First-principles data

| formula | symmetry | system | functional | remark | formation energy [eV] |
|---|---|---|---|---|---|
| tetragonal Al1 Ga1 Ti1 | I4<sub>1</sub>md | neutral titanium vacancy defect (Vac<sub>Ti</sub>) (next to 6 Al, 4 Ga and 2 Ti), pure-element reservoirs, 24-atom supercell | LDA | doubtful: it includes the strain energy of another functional's geometry | 2.1 |
| rhombohedral Ge3 N8 Si3 | R3 | neutral germanium vacancy defect (Vac<sub>Ge</sub>), pure-element reservoirs, 28-atom supercell | vdW-DF-cx | doubtful: it includes the strain energy of another functional's geometry | 8.4 |
| rhombohedral Fe1 Sb1 Se3 | R3 | neutral antimony interstitial (Sb<sub>i</sub>), pure-element reservoirs, 30-atom supercell | PBEsol | - | 1.2 |
| LaYAl2O6 | R32 | neutral O vacancy (6-fold site), 40-atom cell, from the pure elements | SevenNet-0 (machine-learned potential) | - | 7.5 |
| γ-indium(II) selenide | - | neutral indium vacancy defect (Vac<sub>In</sub>) (site 2 of 2), supercell of 28 atoms, under indium-rich conditions | r²SCAN+rVV10 | doubtful: it includes the strain energy of another functional's geometry | 2.7 |
| HfSSe | - | neutral Se vacancy in a sheet, 36-atom cell, from the pure elements | MACE-MPA-0 (machine-learned potential) | - | 2.6 |
| rock-salt hafnium mononitride | Fm-3m | neutral hafnium vacancy defect (Vac<sub>Hf</sub>), supercell of 32 atoms, under nitrogen-rich conditions | r2SCAN | doubtful | -2.2 |
| rhombohedral Cd2 Se1 Te1 | R3m | neutral cadmium vacancy defect (Vac<sub>Cd</sub>) (next to 3 Se and 1 Te), pure-element reservoirs, 28-atom supercell | AM05 | doubtful: it includes the strain energy of another functional's geometry | 2.8 |
| HfTiSe4 | P-3m1 | neutral Ti vacancy, 24-atom cell, from the pure elements | PBE+D3(BJ) | - | 5.8 |
| tetragonal Hf3 O8 Zr1 | I-42m | neutral hafnium vacancy defect (Vac<sub>Hf</sub>) (site 1 of 2), pure-element reservoirs, 24-atom supercell | SevenNet-0 (machine-learned potential) | - | 15.6 |
| PdNiSi4 | R-3m | neutral Pd-on-Ni antisite, 24-atom cell, from the pure elements | PBE | doubtful: it includes the strain energy of another functional's geometry | 0.8 |
| Hf6O | P-31c | neutral H interstitial, 42-atom cell, Hf-rich | r2SCAN | - | -0.3 |
| tetragonal molybdenum diarsenide | I4/mmm | neutral boron interstitial (B<sub>i</sub>), supercell of 27 atoms, under arsenic-rich conditions | PET-OMat-S (machine-learned potential) | doubtful: it includes the strain energy of another functional's geometry | 3.7 |
| monoclinic C2 Ge3 Si4 Sn1 | Cm | neutral carbon vacancy defect (Vac<sub>C</sub>) (next to 2 Si), pure-element reservoirs, 30-atom supercell | PBEsol | - | 0.6 |
| rhombohedral C5 Ti8 | R-3m | neutral nitrogen interstitial (N<sub>i</sub>), supercell of 26 atoms, under titanium-rich conditions | PBE | doubtful: it includes the strain energy of another functional's geometry | -3.7 |
| triclinic Sb4 Se3 Te3 | P-1 | neutral tellurium vacancy defect (Vac<sub>Te</sub>) (3-fold site), pure-element reservoirs, 30-atom supercell | PBE+D3(BJ) | - | 1.5 |
| diamond cubic elemental silicon | Fd-3m | neutral silicon interstitial (Si<sub>i</sub>), pure-element reservoirs, 32-atom supercell | PBE | - | 3.7 |
| tetragonal Ge5 N8 Si1 | I-4 | neutral silicon-on-germanium antisite (Si<sub>Ge</sub>) (site 2 of 2), pure-element reservoirs, 28-atom supercell | PBEsol | - | -2.4 |
| rhombohedral Cd1 Mg1 S1 Se1 | R3m | neutral hydrogen interstitial (H<sub>i</sub>), pure-element reservoirs, 28-atom supercell | PBEsol | doubtful | 2.1 |
| Ag3AsS3 | R3c | neutral As interstitial, 28-atom cell, from the pure elements | MACE-MPA-0+D3(BJ) (machine-learned potential) | - | 0.8 |
| Hf2SnGeO8 | Immm | neutral O interstitial, 36-atom cell, from the pure elements | MACE-MPA-0 (machine-learned potential) | - | 1.7 |
| trigonal Mg1 O2 Zn1 | P3m1 | neutral hydrogen interstitial (H<sub>i</sub>), (0001) biaxial strain ε = -1.5%, 36-atom cell, relative to the pure elements | PBEsol | - | 1.6 |
| Bi2Se3O10 | C2/c | neutral Se vacancy (4-fold site), 30-atom cell, from the pure elements | SevenNet-0 (machine-learned potential) | - | 4.7 |
| In2GaAs2Sb | P3m1 | neutral In vacancy (site 4 of 4), 36-atom cell, from the pure elements | LDA | doubtful: it includes the strain energy of another functional's geometry | 1.9 |
| LiAuAsCl | Pmmn | neutral As vacancy, 32-atom cell, from the pure elements | r2SCAN | doubtful: it includes the strain energy of another functional's geometry | 0.7 |
| beta-trisilicon tetranitride | P6<sub>3</sub>/m | neutral nitrogen vacancy defect (Vac<sub>N</sub>) (site 1 of 2), supercell of 28 atoms, under silicon-rich conditions | PBEsol | - | 3.6 |
| cubic rubidium hexaiodoplatinate(IV) | Fm-3m | neutral iodine-on-platinum antisite (I<sub>Pt</sub>), pure-element reservoirs, 36-atom supercell | PBEsol | doubtful | 1.7 |
| monoclinic Ge3 Pt8 Si5 | Pm | neutral silicon vacancy defect (Vac<sub>Si</sub>) (site 1 of 4), pure-element reservoirs, 32-atom supercell | r2SCAN | - | 0.9 |
| chalcopyrite copper aluminum sulfide | I-42d | neutral copper interstitial (Cu<sub>i</sub>), pure-element reservoirs, 32-atom supercell | PBEsol | - | 2.8 |
| fluorite-type AuIn<sub>2</sub> | - | neutral gold interstitial (Au<sub>i</sub>), supercell of 24 atoms, under indium-rich conditions | MACE-MPA-0 (machine-learned potential) | - | 1.3 |
| monoclinic Be5 Cd1 O6 | Cm | neutral beryllium vacancy defect (Vac<sub>Be</sub>) (site 3 of 5), pure-element reservoirs, 36-atom supercell | MACE-MPA-0 (machine-learned potential) | - | 6.8 |
| monoclinic Al6 Ga1 N8 Sc1 | C2/m | neutral nitrogen vacancy defect (Vac<sub>N</sub>) (next to 4 Al, 1 Ga and 1 Sc), pure-element reservoirs, 48-atom supercell | MACE-MPA-0+D3(BJ) (machine-learned potential) | - | 3.9 |